Si4Ge3C [P-43m]
functional: PBEsol
ΔHf: 0.22 eV/atom

Al2GaRh3Th3 [Amm2]
functional: r2SCAN+rVV10
remark: doubtful: it includes the strain energy of another functional's geometry
ΔHf: -0.95 eV/atom

Ba2Hf2O9SrTi [Cmmm]
functional: r²SCAN
ΔHf: -3.64 eV/atom

beta-AlCo
functional: SevenNet-0 (machine-learned potential)
ΔHf: -0.64 eV/atom
expt.: formation enthalpy -108.4 kJ/mol, or -0.5616 eV/atom (B2)

BiSbSeTe2 [R3m]
functional: LDA
ΔHf: -0.20 eV/atom

Mo4Se7S [R3m]
functional: rev-vdW-DF2
remark: doubtful: it includes the strain energy of another functional's geometry
ΔHf: -0.72 eV/atom

GeSb2Te4 [R3m], sheet, 1L
functional: LDA
ΔHf: -0.06 eV/atom

K6ZnSe4 [P63mc]
functional: rSCAN
remark: doubtful: it includes the strain energy of another functional's geometry
ΔHf: -1.25 eV/atom

BiSbTe3 [Immm]
functional: MACE-MPA-0 (machine-learned potential)
remark: doubtful: it relaxed to a cell whose proportions differ from the given one's by over 8%
ΔHf: -0.07 eV/atom

Ga2Ge3Na2O12Si [P1]
functional: MACE-MPA-0 (machine-learned potential)
ΔHf: -2.09 eV/atom

Ge4Si3Sn [P-43m]
functional: PW91
remark: doubtful: it includes the strain energy of another functional's geometry
ΔHf: 0.06 eV/atom

Cr2NiTe4 [C2/m]
functional: MACE-MPA-0 (machine-learned potential)
ΔHf: -0.19 eV/atom

S3Sr2 [I41md]
functional: WC
remark: doubtful: it includes the strain energy of another functional's geometry
ΔHf: -1.68 eV/atom

F5MgV [C2/c]
functional: LDA
remark: doubtful: it includes the strain energy of another functional's geometry
ΔHf: -3.33 eV/atom

AgAs4Au3O12 [C2]
functional: PBE
ΔHf: -0.71 eV/atom

Bi2GeTe4 [R3m], sheet, 1L
functional: rSCAN
remark: doubtful: it includes the strain energy of another functional's geometry
ΔHf: -0.17 eV/atom

GaAlO3 [R-3]
functional: LDA
remark: doubtful: it includes the strain energy of another functional's geometry
ΔHf: -2.75 eV/atom

α-MoO3
functional: vdW-DF-C09
ΔHf: -2.06 eV/atom
expt.: formation enthalpy -181.5 kcal/mol

CNb2O [P-6m2]
functional: SevenNet-0 (machine-learned potential)
ΔHf: -0.88 eV/atom

Ag5PS4 [Cmc21]
functional: SevenNet-0 (machine-learned potential)
ΔHf: -0.08 eV/atom

In5Ta3 [Im-3m]
functional: PET-OMAD-S (machine-learned potential)
ΔHf: 0.43 eV/atom

AlGaN3Y [Cc]
functional: r2SCAN+rVV10
remark: doubtful: it includes the strain energy of another functional's geometry
ΔHf: -1.41 eV/atom

FeLiSSe [P3m1]
functional: PET-OMat-S (machine-learned potential)
ΔHf: -0.48 eV/atom

Mo2N [R-3m]
functional: LDA
ΔHf: -0.54 eV/atom
expt.: Mo2N (phase not stated): formation enthalpy -19.5 kcal/mol (298.15 K, combustion calorimetry)